First-principles data

Calculations on ScMnAc2O6 (space group #123) with HSE06 yield a theoretical band-gap energy of 0.00 eV.
Calculations on Ir2MoSi3 (space group #26) with HSE06 yield a theoretical band-gap energy of 0.00 eV.
With HSE06, we obtain for cupric tetrafluoroborate (space group #12) a theoretical band-gap energy of 4.94 eV.
Calculations on BiYRb2O4 (space group #10) with HSE06 yield a theoretical band-gap energy of 2.87 eV.